optB86b-vdW run on TlSbF₈ (space group P1̄) finished: formation energy = -2.10 eV per atom
HSE run on MgAgAs-type PtLuSb finished: calculated least direct gap = 0.42 eV
r2SCAN+rVV10 run on AlBaGe (space group P6̄m2) finished: net magnetic moment = 0.00 μB per atom
PBE perturbation theory run on SiO₂ of TON topology incorporating 12 CH₂ bridging units finished: refractive index = 1.619
r²SCAN run on zirconium pyroarsenate (ZrAs₂O₇) (space group P2₁), neutral O monovacancy, in the oxygen-rich limit finished: formation energy = 2.41 eV
r2SCAN+rVV10 run on MoBS₃ (space group P3̄m1) finished: formation energy = -0.77 eV per atom
r²SCAN run on Na3BaLaO4 (space group P21/m) finished: volume = 17.2 Å³ per atom
r2SCAN+rVV10 run on LaKGeSe₄ (space group P2₁) finished: volume = 29.4 Å³ per atom
VASP (rev-vdW-DF2) run on GeO₂ with the ATS framework at 300 K and 6 bar, 10% SF₆ in N₂, desorption at 0.02 bar finished: share released = 12.4 %
Our DFT code (PBEsol) run on Si: silicon with 1 As, 2 N and 1 H added, in charge state +1, structure 305b42 finished: energy from the start = -1.56 eV
Our DFT code (r2SCAN) run on magnesium-doped CuScO₂ with a dopant concentration of 10^19.6 cm⁻³, annealed at 450 °C after growth at 450 °C, an anion share of 1, a copper share of 1 and a hydrogen partial pressure of 10^−1 bar (remark: hydrogen from H2 or its compound with the anion, whichever gives it the lower chemical potential) finished: acceptor level = 0.256 eV
r²SCAN run on CaBa₂TeO₆ (space group Fm3̄m) finished: mean surface energy of the equilibrium shape = 1.22 J/m², share of the equilibrium shape on its main form of face = 29 %, flatness of the equilibrium shape = 1, elongation of the equilibrium shape = 1, sphericity of the equilibrium shape = 0.97, formation energy of a 5 nm particle = -2.489 eV per atom
r²SCAN run on Bi₂Pb₇Te₁₀ (space group R3̄m) finished: volume = 35.6 Å³ per atom
r2SCAN+rVV10 run on ThPt₃S₄ (space group Pm3̄n), (111) facet finished: surface energy = 1.09 J/m²
PBE phonon scattering with HSE06-matched bands in an energy-diffusion equation run on 0.5 µm thick AlInAs₂ layer with a doping concentration of 5 × 10¹⁶ cm⁻³ finished: electrons' drift velocity at breakdown = 0.516 10⁷ cm/s
r²SCAN run on IrSrLi₂ (space group R3̄m) finished: formation energy = 0.02 eV per atom
r2SCAN+rVV10 run on BiPb₃ (space group Pm3̄m), (221) facet finished: surface energy = 0.45 J/m²
r²SCAN run on V-phase AlSc₂Si₂, (100) facet, terminated at a different atomic plane finished: surface energy = 1.41 J/m²
HSE run on Be₇Te₅Se₂ (space group P2₁) finished: formation energy = -0.60 eV per atom
r²SCAN run on NbEuF₆ (space group R3̄m) finished: volume = 20.9 Å³ per atom
Our DFT code (r2SCAN) run on MoS₂ doped to 10^20.7 atoms/cm³ with niobium and to 10^20.15 atoms/cm³ with chlorine (grown at 1100 °C, anion share 0.86) (remark: an upper limit) finished: log10 of the solubility per cm³ = 10.00
r²SCAN run on ordered Mg₀.₇₅Zn₀.₂₅Pt (space group P4/mmm) finished: volume = 15.1 Å³ per atom
B3LYP run on X1-thulium monosilicate (remark: 4f levels left out) finished: calculated least direct gap = 6.93 eV
r2SCAN+rVV10 run on beta-trilithium nitride, spin-unpolarized finished: formation energy = -0.46 eV per atom [experiment: Li3N (P6/mmm): formation enthalpy -39.42 kcal/mol (298.15 K, weighted mean of two determinations, solution calorimetry)]
r2SCAN+rVV10 run on PbWTa₅ (space group P4/nmm), (001) facet finished: surface energy = 0.32 J/m²
a learned potential, on a structure that the potential relaxed and DFT didn't run on BePdBa (space group P6₃/mmc) finished: volume by a learned potential, on a structure that it relaxed and DFT didn't = 23.18 Å³ per atom, formation energy by a learned potential, on a structure that it relaxed and DFT didn't = -0.242 eV per atom, energy above rivals by a learned potential, on a structure that it relaxed and DFT didn't = 215 meV per atom
r²SCAN run on half-Heusler NiTiGe finished: net magnetic moment = 0.00 μB per atom
r²SCAN run on Ta₄ZrB₁₀ (space group P6/mmm) finished: net magnetic moment = 0.00 μB per atom
HSE (25% exact exchange in Si, 33% in Ge) defect energies with mass action run on germanium containing 10^20.25 gallium atoms per cm³ and grown at 900 °C finished: log10 of the holes per cm³ = 20.25
GGA-PBEsol run on Pt/P/3-layer AlP/Si(110) stack finished: log10 of the density of mid-gap states = 13.29 per eV and cm², work of separation = 1.93 J/m²
r²SCAN run on HfSi2 (space group Fddd) finished: density = 8.12 g/cm³, cohesive energy = 5.72 eV/atom, states at Fermi level = 0.289 per eV per atom [experiment: HfSi2 (Cmcm): density 7.98 g/cm³ (theoretical (fully dense))]
r2SCAN+rVV10 run on Pa2Mo (space group I4/mcm), (001) surface finished: surface energy = 1.86 J/m²